DFT results

At the DFT-HSE06 level, the point defect v_Ir^0 in Sr2Ir2GaSi [P4mm] (supercell of 24 atoms) shows a mean density of states in a window of roughly ±0.4 eV centred on E_F of 0.416 states/eV per atom.
At the DFT-PBEsol level, CaIrP [P213] shows a mean density of states in a window of roughly ±0.4 eV centred on E_F of 0.250 states/eV per atom.
At the r2SCAN+rVV10 level, a neutral Ga-on-Ni antisite in TiNi2Ga [P4/mmm] (32-atom cell) shows a mean density of states in a window of roughly ±0.4 eV centred on E_F of 0.643 states/eV per atom.
At the DFT-PBEsol level, Ta5VRhNi [Pmm2] shows a mean density of states in a window of roughly ±0.4 eV centred on E_F of 0.868 states/eV per atom, a Hill shear modulus of 104.2 GPa, a VRH Young's modulus of 271.2 GPa, a highest phonon frequency at q = 0 for the cell used in the calculation of 315.8 cm-1, an energy of mixing ΔE_mix (reference states: V6RhNi and Ta6RhNi, both in space group Pm-3) of 24.55 meV atom⁻¹ and a ν_H of 0.301.
At the DFT-PBEsol level, the point defect Ge_Al in Fe6GaAl [P4/mmm] (1 in every 4 substituted) shows a mean density of states in a window of roughly ±0.4 eV centred on E_F of 0.679 states/eV per atom, a near-E_F spin polarization of -19.84 %, a total magnetization of the cell of 54.3 μ_B and a maximum local spin moment of 2.340 μ_B.
According to DFT-PBEsol, the point defect Bi_Sb^0 in BiSbAs2 [Pm] (supercell of 32 atoms) has a mean density of states in a window of roughly ±0.4 eV centred on E_F of 0.178 states/eV per atom.
At the mBEEF level, the point defect Hf_Au in TiAu4 [I4/m] (4.17% Hf-doped) shows a mean density of states in a window of roughly ±0.4 eV centred on E_F of 0.610 states/eV per atom.
According to DFT-PBEsol, Np3Se4 [I-43d] has a mean density of states in a window of roughly ±0.4 eV centred on E_F of 2.574 states/eV per atom, a near-E_F spin polarization of 95.74 % and a maximum local spin moment of 3.766 μ_B.
According to DFT-HSE06, WMo3N2 [P-4m2] has a mean density of states in a window of roughly ±0.4 eV centred on E_F of 0.485 states/eV per atom.
At the DFT-PBEsol level, the point defect Si_Ge (next to 6 Co and 3 Ti) in TiCoGe [P31m] (1 in every 9 substituted) shows a mean density of states in a window of roughly ±0.4 eV centred on E_F of 0.787 states/eV per atom, a near-E_F spin polarization of 1.82 %, a total magnetization of the cell of 0.883 μ_B and a maximum local spin moment of 0.124 μ_B.
According to DFT-HSE06, the point defect Mo_W in HfWRuC [P-6m2] (1 in every 8 substituted) has a mean density of states in a window of roughly ±0.4 eV centred on E_F of 0.405 states/eV per atom.
According to HISS, the point defect H_i^0 in Sr2Ag3In6 [P31m] (supercell of 33 atoms) has a mean density of states in a window of roughly ±0.4 eV centred on E_F of 0.324 states/eV per atom.
At the GAM level, Mg4CuIn [C2/c] shows a mean density of states in a window of roughly ±0.4 eV centred on E_F of 0.391 states/eV per atom.
According to DFT-HSE06, Ir3Cu [P4/mmm] has a mean density of states in a window of roughly ±0.4 eV centred on E_F of 0.586 states/eV per atom.
At the vdW-DF3-opt2 level, Sr3Li2AuSn3 [R32] shows a mean density of states in a window of roughly ±0.4 eV centred on E_F of 0.340 states/eV per atom.
According to HSE12s, the point defect As_N (next to 3 Nb and 3 V) in Nb3V2N5 [P-6m2] (1 in every 20 substituted) has a mean density of states in a window of roughly ±0.4 eV centred on E_F of 0.085 states/eV per atom.
According to MS-B86bl, pentacopper silicide [Cm] has a mean density of states in a window of roughly ±0.4 eV centred on E_F of 0.300 states/eV per atom.
According to AM05, FePdNi [P-6m2] has a mean density of states in a window of roughly ±0.4 eV centred on E_F of 0.865 states/eV per atom, a near-E_F spin polarization of -56.76 % and a maximum local spin moment of 2.878 μ_B.
According to DFT-PBEsol, IrGa4Al [I4/mcm] has a mean density of states in a window of roughly ±0.4 eV centred on E_F of 0.388 states/eV per atom.
At the DFT (LDA) level, the point defect Al_Ga^0 in SrGa2Al6 [P4/mmm] (supercell of 36 atoms) shows a mean density of states in a window of roughly ±0.4 eV centred on E_F of 0.420 states/eV per atom.
At the DFT-r2SCAN level, hexagonal Pd2Ge shows a mean density of states in a window of roughly ±0.4 eV centred on E_F of 0.242 states/eV per atom.
At the DFT-r2SCAN level, the point defect Sb_Sn in La2SnGe2 [P4/mbm] (1 in every 6 substituted) shows a mean density of states in a window of roughly ±0.4 eV centred on E_F of 0.438 states/eV per atom.
At the DFT (LDA) level, the point defect Ag_Ge in PdNiGe [P4/nmm] (1 in every 8 substituted) shows a mean density of states in a window of roughly ±0.4 eV centred on E_F of 0.364 states/eV per atom.
According to DFT-HSE06, Ti5FeN6 [C2/m] (remark: not the ground state) has a mean density of states in a window of roughly ±0.4 eV centred on E_F of 0.269 states/eV per atom, a near-E_F spin polarization of -8.02 % and a maximum local spin moment of 3.565 μ_B.